Calculated properties

crystal  system  method  remark  O K-edge absorption onset shift relative to the same atom without the defect [eV]  O K-edge XAS spectral centroid relative to that of the same atom in the absence of the defect [eV]
non-crystalline InGaZnO₄ formed by cooling at 3 kelvin per picosecond  O atom (neighbours In at 2.16 Å (which has 6 O), In at 2.18 Å (6 O), In at 2.19 Å (6 O); 3.76 Å from the defect) at an O vacancy (charge 0; the missing O was bonded to 2 Ga and 1 Zn; nearest metals Zn at 1.4 Å, Ga at 1.6 Å, Ga at 2.6 Å, Ga at 3.2 Å and Zn at 3.5 Å)  r²SCAN with a full core hole  such values missed their lab check; a learned potential made the glass  -0.60  -0.24
amorphous multicomponent oxide with In, Ga and Zn cations in a mole ratio of 3:1:1  O atom (of a hydroxyl; neighbours In at 2.27 Å (which has 6 O), In at 2.28 Å (6 O), In at 2.62 Å (6 O); H at 0.972 Å; 0.97 Å from the defect) at interstitial H (charge +1; as a hydroxyl; nearest metals In at 2.6 Å, In at 2.6 Å, In at 3.0 Å, Ga at 3.2 Å and In at 3.8 Å)  r²SCAN with half a core hole  such values missed their lab check; a learned potential made the glass  2.10  1.28
amorphous multicomponent oxide with In, Ga and Zn cations in a mole ratio of 5:1:3  O atom (of a hydroxyl; neighbours In at 2.21 Å (which has 6 O), In at 2.25 Å (5 O), In at 2.37 Å (6 O); H at 1.000 Å; 1.0 Å from the defect) at interstitial H (charge +1; as a hydroxyl; nearest metals Zn at 2.3 Å, In at 2.6 Å, In at 2.7 Å, In at 2.8 Å and In at 2.9 Å)  LAK with a full core hole on r²SCAN geometries  such values missed their lab check; a learned potential made the glass  1.51  1.20